Simulation summary

Calculations on electrons as charge carriers in ZnGa2Te2S2 (No. 1) with HSE06 + spin-orbit coupling yield a S at carrier concentration 1e+18 cm⁻³ and T = 900 K of -602 uV/K, a S at carrier concentration 1e+19 cm⁻³ and T = 900 K of -407 uV/K, a S at carrier concentration 1e+20 cm⁻³ and T = 900 K of -232 uV/K and a S at carrier concentration 1e+21 cm⁻³ and T = 900 K of -103 uV/K.
Calculations on electrons as charge carriers in grossite CA2 with HSE06 + spin-orbit coupling yield a S at carrier concentration 1e+18 cm⁻³ and T = 900 K of -528 uV/K, a S at carrier concentration 1e+19 cm⁻³ and T = 900 K of -332 uV/K and a S at carrier concentration 1e+20 cm⁻³ and T = 900 K of -151 uV/K.
With HSE06 + spin-orbit coupling, we obtain for electrons as charge carriers in InRhO3 perovskite a S at carrier concentration 1e+18 cm⁻³ and T = 900 K of -582 uV/K, a S at carrier concentration 1e+19 cm⁻³ and T = 900 K of -388 uV/K, a S at carrier concentration 1e+20 cm⁻³ and T = 900 K of -222 uV/K and a S at carrier concentration 1e+21 cm⁻³ and T = 900 K of -138 uV/K.
Calculations on holes in LaZnSbO (P4/nmm) with HSE06 + spin-orbit coupling yield a S at carrier concentration 1e+18 cm⁻³ and T = 900 K of -50 uV/K, a S at carrier concentration 1e+19 cm⁻³ and T = 900 K of 239 uV/K, a S at carrier concentration 1e+20 cm⁻³ and T = 900 K of 229 uV/K and a S at carrier concentration 1e+21 cm⁻³ and T = 900 K of 95 uV/K.
With r2SCAN + spin-orbit coupling, we obtain for holes in Ag2Ga2Se3S (C2) (remark: The undoped crystal's own electrons and holes change the coefficient by 10 μV/K or more up to 10¹⁸ per cm³ at 900 K, and the second set's often at heavier doping and lower temperature too. Those values hang on the gap, and on giving electrons and holes the same relaxation time. r2SCAN usually makes a gap too narrow. HSE06 gives these bands a gap of 1.61 eV) a S at carrier concentration 1e+18 cm⁻³ and T = 900 K of 686 uV/K, a S at carrier concentration 1e+19 cm⁻³ and T = 900 K of 528 uV/K, a S at carrier concentration 1e+20 cm⁻³ and T = 900 K of 335 uV/K and a S at carrier concentration 1e+21 cm⁻³ and T = 900 K of 164 uV/K.
With HSE06 + spin-orbit coupling, we obtain for hole transport in Te2Se (No. 186) a S at carrier concentration 1e+18 cm⁻³ and T = 900 K of -32 uV/K, a S at carrier concentration 1e+19 cm⁻³ and T = 900 K of 177 uV/K, a S at carrier concentration 1e+20 cm⁻³ and T = 900 K of 340 uV/K and a S at carrier concentration 1e+21 cm⁻³ and T = 900 K of 159 uV/K.
Calculations on electrons as charge carriers in Ba2SiSe4 (No. 11) with r2SCAN + spin-orbit coupling yield a S at carrier concentration 1e+18 cm⁻³ and T = 900 K of -691 uV/K, a S at carrier concentration 1e+19 cm⁻³ and T = 900 K of -493 uV/K, a S at carrier concentration 1e+20 cm⁻³ and T = 900 K of -298 uV/K and a S at carrier concentration 1e+21 cm⁻³ and T = 900 K of -128 uV/K.
With HSE06 + spin-orbit coupling, we obtain for electrons as charge carriers in AgNb(PO4)2 (No. 12) a S at carrier concentration 1e+18 cm⁻³ and T = 900 K of -760 uV/K, a S at carrier concentration 1e+19 cm⁻³ and T = 900 K of -562 uV/K, a S at carrier concentration 1e+20 cm⁻³ and T = 900 K of -365 uV/K and a S at carrier concentration 1e+21 cm⁻³ and T = 900 K of -173 uV/K.
With HSE06 + spin-orbit coupling, we obtain for hole transport in langasite-type La3Ga5ZrO14 a S at carrier concentration 1e+18 cm⁻³ and T = 900 K of 829 uV/K, a S at carrier concentration 1e+19 cm⁻³ and T = 900 K of 630 uV/K, a S at carrier concentration 1e+20 cm⁻³ and T = 900 K of 432 uV/K and a S at carrier concentration 1e+21 cm⁻³ and T = 900 K of 233 uV/K.
With r2SCAN + spin-orbit coupling, we obtain for electrons as charge carriers in Cd4BeS5 (No. 82) a S at carrier concentration 1e+18 cm⁻³ and T = 900 K of -433 uV/K, a S at carrier concentration 1e+19 cm⁻³ and T = 900 K of -242 uV/K and a S at carrier concentration 1e+20 cm⁻³ and T = 900 K of -91 uV/K.
With r2SCAN + spin-orbit coupling, we obtain for hole transport in K3Na2LiTeO6 (No. 9) (remark: The holes are so heavy that they may hop rather than move in bands, which the calculation assumes) a S at carrier concentration 1e+18 cm⁻³ and T = 900 K of 850 uV/K, a S at carrier concentration 1e+19 cm⁻³ and T = 900 K of 652 uV/K, a S at carrier concentration 1e+20 cm⁻³ and T = 900 K of 453 uV/K and a S at carrier concentration 1e+21 cm⁻³ and T = 900 K of 254 uV/K.
Calculations on electrons as charge carriers in Ca6HfS8 (No. 225) with HSE06 + spin-orbit coupling yield a S at carrier concentration 1e+18 cm⁻³ and T = 900 K of -679 uV/K, a S at carrier concentration 1e+19 cm⁻³ and T = 900 K of -481 uV/K, a S at carrier concentration 1e+20 cm⁻³ and T = 900 K of -287 uV/K and a S at carrier concentration 1e+21 cm⁻³ and T = 900 K of -115 uV/K.
Calculations on electrons in C14H8Li2O4 (P21/c) with HSE06 + spin-orbit coupling yield a S at carrier concentration 1e+18 cm⁻³ and T = 900 K of -756 uV/K, a S at carrier concentration 1e+19 cm⁻³ and T = 900 K of -558 uV/K, a S at carrier concentration 1e+20 cm⁻³ and T = 900 K of -358 uV/K and a S at carrier concentration 1e+21 cm⁻³ and T = 900 K of -153 uV/K.
With HSE06 + spin-orbit coupling, we obtain for holes in CaPtO3 (Cmcm) a S at carrier concentration 1e+18 cm⁻³ and T = 900 K of 845 uV/K, a S at carrier concentration 1e+19 cm⁻³ and T = 900 K of 647 uV/K, a S at carrier concentration 1e+20 cm⁻³ and T = 900 K of 448 uV/K and a S at carrier concentration 1e+21 cm⁻³ and T = 900 K of 249 uV/K.
With r2SCAN + spin-orbit coupling, we obtain for electrons as charge carriers in Ba3V4O13 (No. 15) (remark: The electrons are so heavy that they may hop rather than move in bands, which the calculation assumes) a S at carrier concentration 1e+18 cm⁻³ and T = 900 K of -764 uV/K, a S at carrier concentration 1e+19 cm⁻³ and T = 900 K of -566 uV/K, a S at carrier concentration 1e+20 cm⁻³ and T = 900 K of -367 uV/K and a S at carrier concentration 1e+21 cm⁻³ and T = 900 K of -159 uV/K.
Calculations on electrons as charge carriers in hexagonal lanthana (No. 164) with r2SCAN + spin-orbit coupling yield a S at carrier concentration 1e+18 cm⁻³ and T = 900 K of -809 uV/K, a S at carrier concentration 1e+19 cm⁻³ and T = 900 K of -611 uV/K, a S at carrier concentration 1e+20 cm⁻³ and T = 900 K of -413 uV/K and a S at carrier concentration 1e+21 cm⁻³ and T = 900 K of -217 uV/K.